We ran GGA-PBEsol on C at the Σ5 (001) twist grain boundary in fcc Rh (one solute atom per 0.72 nm²) (remark: the same calculation in r2SCAN missed its lab check) and found that its solute binding energy at the most stable site relative to an interstitial site in bulk Rh, negative if bound is -0.63 eV.